{"formula": "TaW2Ge", "sg": "P4/nmm", "case": "(001) surface", "xc": "r2SCAN meta-GGA", "surface energy per unit area [J m-2]": 0.77}
{"formula": "(111) tetragonal Be4 Ni1 Pd3 surface", "sg": "P4/mmm", "case": "NM calculation", "xc": "r2SCAN meta-GGA", "surface energy per unit area [J m-2]": 2.03}
{"formula": "(101) tetragonal Ge2 W1 surface", "sg": "I4/mmm", "xc": "r2SCAN meta-GGA", "surface energy per unit area [J m-2]": 1.52}
{"formula": "(0001) rhombohedral Al2 Ni6 Zr3 surface", "sg": "R-3m", "case": "NM calculation", "xc": "r2SCAN meta-GGA", "surface energy per unit area [J m-2]": 1.89}